DFT results

formula  space group  case  lab value  functional  remark  result
3C-silicon carbide  F4̄3m  Ta_Si, q = +1, n_def = 1 × 10²⁰ cm⁻³, no scattering by free carriers  -  HSE06 (partly with r2SCAN force constants) + T-matrix and Boltzmann transport  the same calculation in r2SCAN missed its lab check on dopants that give free carriers; the defect's scattering is probably a little low; from a small supercell, whose images affect the defect strongly  κ_L at 200 K 201 W/(m K); κ_L at 400 K 145 W/(m K); κ_L at 600 K 111 W/(m K)
C  Fd-3m  interstitial H, neutral, 1 unpaired electron, 1e20 defects/cm³  -  HSE06 (partly with r2SCAN force constants) + T-matrix and Boltzmann transport  the same calculation in r2SCAN missed its lab check; leaves out scattering by the defect's spin or reorientation; from a small supercell, whose images affect the defect strongly  κ_L at 200 K 2950 W/(m K); κ_L at 400 K 954 W/(m K); κ_L at 600 K 681 W/(m K)
wurtzite GaN  P63mc  As on Ga's site, charge +2, no free-carrier scattering, 1e20 defects/cm³, averaged over directions  -  r2SCAN + T-matrix and Boltzmann transport  this method missed its lab check on dopants that give free carriers; the defect's scattering is probably a little low  κ_L at 200 K 291 W/(m K); κ_L at 400 K 130 W/(m K); κ_L at 600 K 85.8 W/(m K)
indium arsenide  -  Sn_As, q = -1, n_def = 1 × 10²⁰ cm⁻³, no scattering by free carriers  -  HSE06 (partly with r2SCAN force constants) + T-matrix and Boltzmann transport  the same calculation in r2SCAN missed its lab check on dopants that give free carriers; the defect's scattering is probably a little low  κ_L at 200 K 28.4 W/(m K); κ_L at 400 K 14.5 W/(m K); κ_L at 600 K 9.49 W/(m K)
MgO  Fm-3m  P on Mg's site, charge +1, no free-carrier scattering, 1e20 defects/cm³  -  HSE06 (partly with r2SCAN force constants) + T-matrix and Boltzmann transport  the same calculation in r2SCAN missed its lab check on dopants that give free carriers; the defect's scattering is probably a little low  κ_L at 200 K 60.1 W/(m K); κ_L at 400 K 30.9 W/(m K); κ_L at 600 K 20.7 W/(m K)
indium gallium zinc oxide  R3m  P_Ga, ordered approximant, 1e20 defects/cc, each with charge +2, excl. free-carrier scattering, directional avg.  -  HSE06 (partly with r2SCAN force constants) + T-matrix and Boltzmann transport  the same calculation in r2SCAN missed its lab check on dopants that give free carriers; the defect's scattering is probably a little low; the real, disordered material conducts heat much less well  κ_L at 200 K 34.5 W/(m K); κ_L at 400 K 15.6 W/(m K); κ_L at 600 K 10.1 W/(m K)
wurtzite AlN  P63mc  Re on Al's site, neutral, 1e20 defects/cm³, averaged over directions  -  r2SCAN + T-matrix and Boltzmann transport  this method missed its lab check  κ_L at 200 K 125 W/(m K); κ_L at 400 K 83.9 W/(m K); κ_L at 600 K 63.5 W/(m K)
aluminum antimonide  -  P_Sb, defect conc. 1E20/cm³, charge 0  -  HSE06 (partly with r2SCAN force constants) + T-matrix and Boltzmann transport  the same calculation in r2SCAN missed its lab check  κ_L at 200 K 46.2 W/(m K); κ_L at 400 K 26.0 W/(m K); κ_L at 600 K 18.1 W/(m K)
boron nitride  F4̄3m  Hf_B, q = +1, n_def = 1 × 10²⁰ cm⁻³, no scattering by free carriers  -  HSE06 (partly with r2SCAN force constants) + T-matrix and Boltzmann transport  the same calculation in r2SCAN missed its lab check on dopants that give free carriers; the defect's scattering is probably a little low; from a small supercell, whose images affect the defect strongly  κ_L at 200 K 271 W/(m K); κ_L at 400 K 268 W/(m K); κ_L at 600 K 247 W/(m K)
monoclinic gallium(III) oxide  -  C_O, 1×10²⁰ cm⁻³ neutral defects, C relaxed away from the ideal threefold O position shared by two Ga-centered tetrahedra, mean over all directions  -  PBEsol (partly with r2SCAN force constants) + T-matrix and Boltzmann transport  the same calculation in r2SCAN missed its lab check  κ_L at 200 K 23.7 W/(m K); κ_L at 400 K 11.1 W/(m K); κ_L at 600 K 7.41 W/(m K)
β-silicon nitride  -  Hᵢ, -1 charge state, 1 × 10²⁰ defects per cm³, excluding scattering by free carriers, isotropic average  -  r2SCAN + T-matrix and Boltzmann transport  this method missed its lab check on dopants that give free carriers; the defect's scattering is probably a little low; this method makes the pure crystal's conductivity far too high  κ_L at 200 K 224 W/(m K); κ_L at 400 K 103 W/(m K); κ_L at 600 K 67.3 W/(m K)
monoclinic hafnia  -  Si_Hf, neutral, Si relaxed off-center, defect concentration 1 × 10²⁰ cm⁻³, directionally averaged  -  HSE06 (partly with r2SCAN force constants) + T-matrix and Boltzmann transport  the same calculation in r2SCAN missed its lab check; the host's anharmonic force constants fit less well than usual  κ_L at 200 K 13.5 W/(m K); κ_L at 400 K 7.61 W/(m K); κ_L at 600 K 5.50 W/(m K)
gallium arsenide  -  Sn_As, q = -1, n_def = 1 × 10²⁰ cm⁻³, no scattering by free carriers  -  r2SCAN + T-matrix and Boltzmann transport  this method missed its lab check on dopants that give free carriers; the defect's scattering is probably a little low  κ_L at 200 K 45.8 W/(m K); κ_L at 400 K 23.8 W/(m K); κ_L at 600 K 15.9 W/(m K)
alpha-aluminum oxide  R3̄c  Ru_Al, -1 charge state, 1 × 10²⁰ defects per cm³, excluding scattering by free carriers, isotropic average  -  PBEsol (partly with r2SCAN force constants) + T-matrix and Boltzmann transport  the same calculation in r2SCAN missed its lab check on dopants that give free carriers; the defect's scattering is probably a little low  κ_L at 200 K 44.5 W/(m K); κ_L at 400 K 20.4 W/(m K); κ_L at 600 K 13.9 W/(m K)
zinc-blende GeSi  -  Ta_Ge, ordered structure, charge state -1, 2 unpaired electrons, free-carrier scattering neglected, defect concentration 1 × 10²⁰ cm⁻³  -  r2SCAN + T-matrix and Boltzmann transport  this method missed its lab check on dopants that give free carriers; leaves out scattering by the defect's spin or reorientation; the real, disordered material conducts heat much less well  κ_L at 200 K 51.7 W/(m K); κ_L at 400 K 31.4 W/(m K); κ_L at 600 K 24.1 W/(m K)
germanium  -  -  thermal conductivity 59.9 W/(m K) (near room temperature)  r2SCAN + Boltzmann transport (3- and 4-phonon and isotope scattering)  only informally compared with measurements  κ_L at 200 K 94.9 W/(m K); κ_L at 300 K 60.4 W/(m K); κ_L at 400 K 44.1 W/(m K); κ_L at 600 K 28.0 W/(m K)